When Ta4As3P5 in P1 is calculated with LDA, the mixing energy relative to TaAs2 and TaP2 in the C2/m structure is 14.33 meV/atom.